With PBEsol, we obtain for Ti3WSi4 (space group Pm) a DOS within ~0.2 eV of E$_{F}$ of 0.556 states/eV per atom.
With PBE, we obtain for Co$_{2}$Cu (space group I4/mcm) a DOS within ~0.2 eV of E$_{F}$ of 1.099 states/eV per atom, a spin polarisation near the Fermi level of -71.23 % and a largest single-site spin moment (m$_{max}$) of 1.672 μB.
With PBE, we obtain for L12 TiZn$_{3}$ (space group Pm$\bar{3}$m) a DOS within ~0.2 eV of E$_{F}$ of 0.806 states/eV per atom and a mean magnitude of the group velocity on the Fermi surface of 3.559 10⁵ m/s.
Calculations on Co$_{2}$ZrSi$_{6}$ (space group P$\bar{3}$m1) (biaxially strained by +1% in the (11$\bar{2}$0) plane) with PBEsol yield a DOS within ~0.2 eV of E$_{F}$ of 0.303 states/eV per atom, a ΔE vs. the undeformed cell of 2.382 meV atom⁻¹ and a mean biaxial stress (tension positive) of 2.620 GPa.
With TPSS, we obtain for WAg (space group Cmmm) a DOS within ~0.2 eV of E$_{F}$ of 0.696 states/eV per atom and a mean magnitude of the group velocity on the Fermi surface of 5.602 10⁵ m/s.
With r2SCAN, we obtain for WMoN$_{2}$ (space group Pmm2) a DOS within ~0.2 eV of E$_{F}$ of 0.510 states/eV per atom and a mean magnitude of the group velocity on the Fermi surface of 5.451 10⁵ m/s.
Calculations on ZrAgZnC$_{2}$ (space group I$\bar{4}$m2) (under 3 GPa pressure) with PBEsol yield a DOS within ~0.2 eV of E$_{F}$ of 0.427 states/eV per atom.
With WC, we obtain for rutile VO$_{2}$ (space group P4$_{2}$/mnm) a DOS within ~0.2 eV of E$_{F}$ of 0.501 states/eV per atom, a spin polarisation near the Fermi level of 97.56 % and a largest single-site spin moment (m$_{max}$) of 1.036 μB.
With PBE+D3(BJ), we obtain for MoReSe$_{4}$ (space group P$\bar{6}$m2) (under 1.5 GPa pressure) a DOS within ~0.2 eV of E$_{F}$ of 0.508 states/eV per atom.
With PBE+D3(BJ), we obtain for IrTe$_{2}$ (space group P$\bar{3}$m1) (ε = +2.25% along [11$\bar{2}$0], all other strain components zero) a DOS within ~0.2 eV of E$_{F}$ of 0.585 states/eV per atom, a mean magnitude of the group velocity on the Fermi surface of 5.760 10⁵ m/s, a ΔE vs. the undeformed cell of 5.037 meV atom⁻¹ and a uniaxial stress σ (positive in tension) of 2.941 GPa.
With RPBE, we obtain for HfCoNiSi$_{2}$ (space group I$\bar{4}$m2) (biaxially strained by +2.4% in the (110) plane) a DOS within ~0.2 eV of E$_{F}$ of 0.615 states/eV per atom, a spin polarisation near the Fermi level of 6.62 % and a largest single-site spin moment (m$_{max}$) of 0.435 μB.
With PBE, we obtain for HfNi$_{2}$Si$_{2}$ (space group I4/mmm) (+1.6% (001) biaxial strain, out-of-plane dimension fixed) a DOS within ~0.2 eV of E$_{F}$ of 0.517 states/eV per atom, a ΔE vs. the undeformed cell of 7.405 meV atom⁻¹ and a mean biaxial stress (tension positive) of 5.471 GPa.
Calculations on YRh$_{2}$Si$_{2}$ (space group I4/mmm) (under 4 GPa pressure) with PBEsol+SOC yield a DOS within ~0.2 eV of E$_{F}$ of 0.435 states/eV per atom.
With revTPSS, we obtain for L12 PtCu$_{3}$ (under 5 GPa pressure) (remark: doubtful) a DOS within ~0.2 eV of E$_{F}$ of 0.458 states/eV per atom and a mean magnitude of the group velocity on the Fermi surface of 5.233 10⁵ m/s.
Calculations on ZrTa4C5 (space group R-3m) (+2.4% uniaxial strain along [0001], other dimensions held) with r2SCAN yield a DOS within ~0.2 eV of E$_{F}$ of 0.283 states/eV per atom, a ΔE vs. the undeformed cell of 11.07 meV atom⁻¹ and a uniaxial stress σ (positive in tension) of 12.69 GPa.
With PBEsol, we obtain for Cd$_{2}$CrGe$_{2}$ (space group Imm2) a DOS within ~0.2 eV of E$_{F}$ of 0.393 states/eV per atom, a spin polarisation near the Fermi level of 19.49 % and a largest single-site spin moment (m$_{max}$) of 3.259 μB.
With PBEsol, we obtain for InGa$_{3}$N$_{3}$As (space group P3m1) (uniaxially strained by +2.4% along [0001]) a DOS within ~0.2 eV of E$_{F}$ of 0.114 states/eV per atom, a ΔE vs. the undeformed cell of 4.400 meV atom⁻¹ and a uniaxial stress σ (positive in tension) of 4.280 GPa.
Calculations on 1T-TaSe$_{2}$ with r²SCAN+rVV10 yield a DOS within ~0.2 eV of E$_{F}$ of 0.459 states/eV per atom and a mean magnitude of the group velocity on the Fermi surface of 5.863 10⁵ m/s.
With PBE, we obtain for a sheet of SnCuO$_{2}$ (remark: doubtful) a DOS within ~0.2 eV of E$_{F}$ of 0.234 states/eV per atom.
Calculations on Pd$_{6}$GeSi$_{2}$ (space group P$\bar{6}$) (under 3 GPa pressure) with PW91 yield a DOS within ~0.2 eV of E$_{F}$ of 0.241 states/eV per atom.
Calculations on a sheet of HfNbS$_{4}$ (biaxial strain ε$_{∥}$ = -1%) with LDA yield a DOS within ~0.2 eV of E$_{F}$ of 0.375 states/eV per atom.
With AM05, we obtain for NbCo2Al (space group P4/mmm) a DOS within ~0.2 eV of E$_{F}$ of 0.739 states/eV per atom and a mean magnitude of the group velocity on the Fermi surface of 3.810 10⁵ m/s.
Calculations on FeNi$_{2}$ (space group Cmmm) with PBEsol yield a DOS within ~0.2 eV of E$_{F}$ of 0.846 states/eV per atom, a spin polarisation near the Fermi level of -62.23 % and a largest single-site spin moment (m$_{max}$) of 2.780 μB.
Calculations on YPbPS (space group P4/mmm) with RPBE (remark: doubtful) yield a DOS within ~0.2 eV of E$_{F}$ of 0.046 states/eV per atom.
With PBE, we obtain for ZrZn$_{2}$In (space group P4/mmm) a DOS within ~0.2 eV of E$_{F}$ of 0.343 states/eV per atom, a mean magnitude of the group velocity on the Fermi surface of 6.097 10⁵ m/s, a Voigt–Reuss–Hill shear modulus of 56.17 GPa, a VRH Young's modulus of 139.6 GPa, an elastic constant C$_{11}$ of 157.6 GPa and an elastic constant C$_{12}$ of 61.46 GPa.
With PBEsol, we obtain for MoSb$_{2}$ (space group Pnnm) (biaxially strained by +0.8% in the (001) plane) (remark: doubtful) a DOS within ~0.2 eV of E$_{F}$ of 1.032 states/eV per atom and a mean biaxial stress (tension positive) of 1.252 GPa.
Calculations on MnP-type PtSi with LDA yield a DOS within ~0.2 eV of E$_{F}$ of 0.223 states/eV per atom.
Calculations on TiS$_{2}$ (space group P$\bar{3}$m1) (uniaxially strained by +1.2% along [1$\bar{1}$00]) with LDA yield a DOS within ~0.2 eV of E$_{F}$ of 0.205 states/eV per atom, a mean magnitude of the group velocity on the Fermi surface of 3.798 10⁵ m/s, a ΔE vs. the undeformed cell of 1.183 meV atom⁻¹ and a uniaxial stress σ (positive in tension) of 1.846 GPa.
Calculations on SnSi$_{2}$ (space group P$\bar{3}$m1) with PBEsol yield a DOS within ~0.2 eV of E$_{F}$ of 0.312 states/eV per atom.
Calculations on SrCaCu$_{2}$O$_{4}$ (space group P4/mmm) (biaxially strained by -3% in the (110) plane) with AM05 yield a DOS within ~0.2 eV of E$_{F}$ of 0.183 states/eV per atom, a ΔE vs. the undeformed cell of 18.93 meV atom⁻¹ and a mean biaxial stress (tension positive) of -8.564 GPa.
With PBE, we obtain for Mg2CuTi (space group P4/mmm) (at 16 GPa) a DOS within ~0.2 eV of E$_{F}$ of 0.885 states/eV per atom and a mean magnitude of the group velocity on the Fermi surface of 3.340 10⁵ m/s.
Calculations on Cu (space group Fm$\bar{3}$m) (under 7.5 GPa pressure) with PBEsol yield a DOS within ~0.2 eV of E$_{F}$ of 0.288 states/eV per atom, a mean magnitude of the group velocity on the Fermi surface of 11.11 10⁵ m/s and a T$_{m}$ of 1707 K. In the lab, Cu (fcc, Fm-3m) at ambient pressure shows a melting point of 1358 K.